Computed values

At the hybrid DFT (HSE06) level, a palladium atom occupying a cobalt lattice site (Pd_Co) in cubic CoIr₇ in No. 225 (1/4 substitution) shows a density of states within about 0.4 eV of the Fermi level of 0.630 states/eV per atom, a spin polarisation near the Fermi level of -2.35 % and a largest spin moment on one atom of 2.445 μB.
At the r2SCAN+D3(BJ)-ATM+SOC level, a (001)-oriented orthorhombic InZnSr₃ surface in No. 63 (film 8.5 angstroms in thickness) shows a density of states within about 0.2 eV of the Fermi level of 0.760 states/eV per atom.
At the DFT-PBEsol level, orthorhombic GaInBa₂O₅ in No. 46 shows a mean electron mass of 0.26 electron masses.
According to DFT (r2SCAN), a (112̄0)-oriented trigonal CuAg₃Co₂ surface in No. 156 (film 8.1 angstroms in thickness) has a work function of 4.18 eV.
At the DFT (LDA) level, a rhodium atom occupying a cobalt lattice site (Rh_Co) (11-fold site) in rhombohedral Zn₂Co₃Ge₂ in No. 166 (1/12 substitution) (remark: doubtful: it includes the strain energy of another functional's geometry) shows a substitution energy of -0.24 eV.
According to hybrid DFT (HSE06), a neutral In vacancy (site 2 of 2) in In4Ga2P3As3 in P-4m2 (24-atom cell, from the pure elements) (remark: doubtful: it includes the strain energy of another functional's geometry) has a defect formation energy of 4.03 eV.
According to DFT-PBEsol, monoclinic La₄GeAsS₂ in No. 10 has a density of states within about 0.4 eV of the Fermi level of 0.327 states/eV per atom.
According to TASK, tetragonal Fe₂BaSe₄ in No. 87 (remark: not the ground state; doubtful) has a density of states within about 0.2 eV of the Fermi level of 0.832 states/eV per atom.